Simulation summary

crystal & system & method & remark & result \\
\hline
amorphous Al2O3 with 7.2 F per nm² & C atom (bonded to 3 H and Al; one of 2 alike) of intact adsorbed AlMe2Cl, coverage 0.90 per nm² & r2SCAN ΔSCF on r2SCAN+rVV10 geometries & its lab check passed, but had no case like this; one small patch, and a learned potential made the glass; the surface is metastable, as it has a lower form; a bond of the surface opens & C 1s core-level binding energy (CLBE, from the surface's pre-adsorption vacuum level, aligned to one measured peak) 289.29 eV \\
Be-doped rock-salt MgO (1 Be replacing Mg in 16 formula units) & (111) film clamped to the lattice of TiN, space group Cm, pseudocubic axes a ≤ b ≤ c, single domain at 0 K and fixed strain & DFT-LDA & the same calculation in r2SCAN+rVV10 missed its lab check; r2SCAN+rVV10 misses the rise in permittivity seen in real (Be,Mg)O films & average total (electronic + ionic) dielectric constant 10.1; zero-frequency dielectric constant for E ⊥ film plane 9.91; zero-frequency relative permittivity along a 10.0; b-axis static dielectric constant 10.1; static ε$_r$ along c 10.1 \\